## SrCaCu2O4 (P4/mmm), +1% biaxial strain in the (001) plane, other dimensions held
DFT-PBEsol results
⟨dNN⟩: 2.097 Å
minimum first-shell distance around Ca: 2.490 Å
longest Ca bond length in the first coordination shell: 2.490 Å

## Sn2InTaO6 (P4/mmm), on the lattice of Pb2InTaO6
DFT-PBE results
⟨dNN⟩: 2.172 Å
average Sn-site bond length (12 nearest neighbors): 2.943 Å

## NiCo4Y (P-6m2), sheared by +2.25% between the [11-20] and [0001] axes
DFT-PBE results
⟨dNN⟩: 2.481 Å
minimum first-shell distance around Y: 2.828 Å
longest Y bond length in the first coordination shell: 3.184 Å

## HfSnSiO6 (P2), +2% strain along the [010] axis, no transverse cell relaxation
DFT-PBEsol results
⟨dNN⟩: 1.767 Å
minimum first-shell distance around Si: 1.631 Å
longest Si bond length in the first coordination shell: 1.632 Å